First-principles data

Si adatom on the Si-terminated (10-10) surface of C40 TaSi2, top atoms shifted to the lowest form found in the cut's own cell; PBEsol (remark: not checked against measurements; its lowest form is Si vacancy plus 2 × Si adatom; this form of the face wouldn't be stable in equilibrium); ΔEf^eff vs. stoichiometric bulk at 300 °C: -0.13 eV
gas-phase electron-impact dissociative ionization e + WF2Cl3 → WFCl3⁺ + F + 2e; CCSD(T)//ωB97X-D3(BJ) (remark: not checked against measurements); 0 K thermochemical threshold energy: 12.78 eV
Si(100)-(2×1), with one H on each dimer atom, O atom (in COS; bonded to C) of reacted COS (inserted into a surface Si-Si bond), coverage 0.85 per nm²; r²SCAN ΔSCF on r²SCAN+rVV10 geometries (remark: its lab check passed, but had no case like this; other products may be lower; less sure, as electrons probably drifted into a level that the hole pulls down); BE(O 1s) relative to E_vac of the surface prior to adsorption (single-line experimental calibration): 535.74 eV
gas-phase reaction InMe2(dmp) → InMe2 + dmp, dmp: 3-dimethylaminopropyl; PBE0-D3(BJ); reactant In-C distance to the leaving group: 2.196 Å; reactant In-N distance to the leaving group: 2.426 Å; total Mayer-Wiberg bond order to the leaving ligand: 1.10; q_Bader(leaving ligand) in the reactant: -0.36 e; ΔE_elec for dissociation into unrelaxed fragments: 360 kJ mol⁻¹
a regular O atom near the interface of amorphous HfO2 on amorphous InGa3Zn2O8, 1.0 Å into the amorphous HfO2 from interface 1, total charge +1, reaction: O-H → H on another O, sought towards the channel's middle; r²SCAN + harmonic transition-state theory (remark: one path at one site in one model; only H's modes are counted; no tunnelling; not checked against measurements); kinetic isotope effect on the reverse rate constant, kH/kD, at 125 °C: 3.9; kinetic isotope effect on the reverse rate constant, kH/kD, at 400 °C: 2.4
amorphous Ga-Zn-O with Ga:Zn = 5:1, O atom (bonded to 2 Ga and 1 Zn; 2.58 Å from the defect) at an O vacancy holding one H (charge +1; as H on metal; the missing O was bonded to 3 Ga; nearest metals Ga at 1.8 Å, Ga at 2.2 Å, Ga at 2.4 Å, Ga at 3.3 Å and Ga at 3.5 Å); HSE06 on r²SCAN geometries (remark: such values missed their lab check; a learned potential made the glass); ¹⁷O quadrupole coupling constant (C_Q): 4.56 MHz
reaction Mo((CH3)3CN)2(N(CH3)2)2* → Mo((CH3)3CN)(N(CH3)2)2* + (CH3)3CN* on Mo(110) precovered with 9.1 NH per nm², 1.75 nm² cell; optB88-vdW//rev-vdW-DF2 (remark: the same calculation in rev-vdW-DF2 missed its lab check on clean surfaces' barriers; the layer rearranges into a higher form than its reference, and a lower one may exist; it binds differently on the clean surface); transition-state energy relative to that on the clean surface, both referenced to the gas phase: 4.48 eV
the aqueous equilibrium [VO2F(OH)]⁻ ⇌ [VO3F]²⁻ + H⁺; DLPNO-CCSD(T)/CBS//B3LYP-D4 plus ωB97M-V/SMD solvation with no outer waters and a literature proton hydration energy (remark: the same calculation in ωB97M-V/SMD missed its lab check; the method's mean absolute error on like measurements is 4.4 log units; a large T1 diagnostic); negative base-10 logarithm of the acid dissociation constant at 25 °C: 15.1